Calculated properties

crystal & system & functional & remark & result \\
\hline
thermal ALD of Al3Sc on Al/Sc-terminated Al3Sc(111) from Sc(N(CH3)2)3, then Al(CH3)2Cl, then H2 & doses: 10 Pa for 2 s then 100 Pa for 10 s then 100 Pa for 10 s, with 5 s purges & a mean-field microkinetic model on rev-vdW-DF2 (worse than guessing on published processes) & this model missed its lab check; growth from the precursor alone may be false; the model has no sink for the precursor's carbon, so any that stays limits growth; saturation is unsure, as dense layers rebuild the surface; no growth of Al3Sc, with solid C favoured; that may be false, as this functional puts deposition too far uphill; the co-reactant alone keeps depositing its own metal; not yet steady & net Al GPC at 300 °C 0.00 atoms/nm²; net Sc GPC at 300 °C 0.00 atoms/nm² \\
TiAl thermal ALD recipe (substrate: Al-terminated γ-TiAl(110), pulse order: TiF4, AlI3, H2) & doses: 10 Pa for 2 s then 100 Pa for 10 s then 100 Pa for 10 s, with 5 s purges & a mean-field microkinetic model on rev-vdW-DF2 (worse than guessing on published processes) & this model missed its lab check; saturation is unsure, as dense layers rebuild the surface; etching; that may be false, as this functional puts deposition too far uphill; the amount may depend on the film's assumed reach; the outcome rests on a by-product's vapour pressure, which is very unsure & net Al GPC at 400 °C -7.5 atoms/nm²; net Ti GPC at 400 °C -7.5 atoms/nm² \\